First-principles data

* PbSi4C5 (R3m): SevenNet-l3i5 (machine-learned potential) mean atomic volume 12 Å3/atom
* Hg2ZnSe3 (C2): PET-OMat-S (machine-learned potential) mean atomic volume 27 Å3/atom